Calculated properties

According to PET-MAD-S 1.6 (machine-learned potential), La2Cu3Si (P63/mmc) has an elastic constant C44 of 39.61 GPa, a Poisson's ratio from the Hill-averaged bulk and shear moduli of 0.314, an aggregate compressional wave velocity VP of 3.960 km s⁻¹, a polycrystalline transverse sound velocity of 2.061 km s⁻¹ and a Debye temperature (elastic) of 261.3 K.

According to PET-MAD-S 1.6 (machine-learned potential), LaPtPdAl2 (P4/nmm) has an elastic constant C44 of 24.93 GPa, a Poisson's ratio from the Hill-averaged bulk and shear moduli of 0.410, an aggregate compressional wave velocity VP of 3.834 km s⁻¹, a polycrystalline transverse sound velocity of 1.498 km s⁻¹ and a Debye temperature (elastic) of 187.3 K.